DFT results

At the vdW-DF-cx level, Lu₃PBi₂ (P3̄m1) (-2.25% biaxial strain in the (0001) plane) shows a N(E) within ~0.2 eV of E_F of 0.251 states/eV per atom.